orthorhombic Ti3SiO8 [Immm]
functional: PBE0
remark: doubtful: it includes the strain energy of another functional's geometry
energy of mixing from TiO2 and SiO2 in the P42/mnm structure: 48.54 meV/atom